Computed values

Formula & Case & Method & Remark & Result \\
\hline
amorphous HfO$_{2}$ with 6.7 OH/nm² & diethylzinc adsorbed on a full inhibitor layer of aniline (bound by aniline + OH* → C6H6N* + H2O; 4.2 per nm²), 1.19 nm² cell, gas at 10 Pa & transition-state theory on HSE06-D3(BJ)//r2SCAN+rVV10 & not checked against measurements; one patch of a glass that a learned potential made; with estimated vibrations & log10 of the equilibrium fractional coverage by the intact molecule, ignoring reactions (250 °C) -7.8 \\
bare tungsten(110) & reaction HfCp2Me2 → Hf(C5H5)2Me* + Me* (HfCp2Me2 = bis(cyclopentadienyl)dimethylhafnium) at a full inhibitor layer of aniline (bound by aniline → C6H6N* + ½ H2; 2.7 per nm²), less one molecule per cell,, 1.48 nm² cell, gas at 10 Pa & transition-state theory on rev-vdW-DF2//r2SCAN+rVV10 & not checked against measurements; a lower path may exist; the product can fall back, so it assumes a further step that takes 1 s; with estimated vibrations & log10 of the net rate per site in s⁻¹, ignoring competing reactions (150 °C) -6.4; log10 of the net rate per site in s⁻¹, ignoring competing reactions (250 °C) -8.3; log10 of the net rate per site in s⁻¹, ignoring competing reactions (350 °C) -9.6 \\
bare TiN(100) & reaction Ru(tmm)(CO)3 → Ru(tmm)(CO)2* + CO* (Ru(tmm)(CO)3 = tricarbonyl(trimethylenemethane)ruthenium) at a full inhibitor layer of octylphosphonic acid (bound by OctPO3H2 → PC8H18O3* + ½ H2; 5.0 per nm²), 1.78 nm² cell & r2SCAN+rVV10 & not checked against measurements; from a constrained structure, not a true saddle & transition-state energy (relative to the separated reactants) 4.64 eV; activation barrier (from the adsorbed state) 5.14 eV; shift of the transition-state energy by the inhibitor (inhibited less uninhibited surface, each at its best site) 5.41 eV \\
methylated a-SiO$_{2}$ representing SiOCH, with surface densities of 2.8 nm⁻² for Si-CH$_{3}$ and 1.4 nm⁻² for OH & reaction O-H* + CCTBA → O-Co2(CO)6(C6H10·H)* (CCTBA = dicobalt hexacarbonyl tert-butylacetylene), 1.45 nm² cell & r2SCAN+rVV10 & this method missed its lab check on barriers; a lower path may exist; one patch of a glass that a learned potential made; the slab may have a lower form & activation barrier (from the adsorbed state) 2.06 eV; transition-state energy (relative to the separated reactants) 1.30 eV \\
bare ruthenium(0001) & bis(acetylacetonato)dioxomolybdenum adsorbed, 1.57 nm² cell & transition-state theory on optB88-vdW//r2SCAN+rVV10 & not checked against measurements; a bond of the adsorbed molecule is much longer than in the gas & Arrhenius activation energy of molecular desorption (250 °C) 3.15 eV; log10 of the rate constant of molecular desorption in s⁻¹ (150 °C) -15.5; log10 of the rate constant of molecular desorption in s⁻¹ (250 °C) -8.3; log10 of the rate constant of molecular desorption in s⁻¹ (350 °C) -3.4; log10 of the rate constant of molecular desorption in s⁻¹ (450 °C) 0.0 \\